Simulation summary

1. hexagonal LuPtAs (#187): r²SCAN bulk modulus 125 GPa
2. orthorhombic V2O5 (#40): r²SCAN bulk modulus 47 GPa; vs experiment: V2O5 (Pmmn): bulk modulus 50 GPa
3. monoclinic Ta2VO3(AsO4)3 (#9): r²SCAN+D4 bulk modulus 68 GPa
4. rhombohedral ordered Ta0.5Nb0.5C (#166): r²SCAN+rVV10 bulk modulus 330 GPa
5. orthorhombic CsSc3O5 (#47): r²SCAN bulk modulus 89 GPa
6. triclinic Zn8Ga3CrO8N4 (#1): r²SCAN bulk modulus 162 GPa
7. orthorhombic Ba3Al2As4 (#62): r²SCAN+rVV10 bulk modulus 43 GPa
8. triclinic BaSbF7 (#2): r²SCAN bulk modulus 31 GPa
9. BiAsO4 (I41/amd): r²SCAN bulk modulus 122 GPa
10. trigonal MgNiO3 (#163): r²SCAN+U+rVV10 bulk modulus 188 GPa
11. monoclinic Co4GeP3 (#6): r²SCAN bulk modulus 198 GPa
12. monoclinic VO2F (#9): r²SCAN bulk modulus 32 GPa
13. rhombohedral Pt2Au2Cd (#166): r²SCAN bulk modulus 176 GPa
14. tetragonal TaAu2 (#129): r²SCAN bulk modulus 176 GPa
15. monoclinic BiV3O9 (#4): r²SCAN bulk modulus 23 GPa
16. Zn2AuInS4 (R-3m): r²SCAN bulk modulus 74 GPa